{"formula": "Cr3Pt", "sg": "Pm-3n, #223", "case": "(111)-oriented surface, top layer Pt, then 3 Cr", "xc": "r2SCAN meta-GGA", "electron work function [eV]": 4.2}
{"formula": "MnCo5Al6", "sg": "Cmmm, #65", "case": "(001)-oriented surface, top layer MnCo2, then 3 Al", "xc": "r2SCAN meta-GGA", "electron work function [eV]": 3.8}
{"formula": "Ti4Zn3Ga", "sg": "Pmmm", "case": "(100) surface, ending in 4 Ti over Zn3Ga", "xc": "r2SCAN meta-GGA", "electron work function [eV]": 4.0}
{"formula": "Sc5AsSe4", "sg": "Immm, #71", "case": "(105)-oriented surface, top layer Sc5AsSe4, then Sc5AsSe4", "xc": "r2SCAN meta-GGA", "electron work function [eV]": 3.1}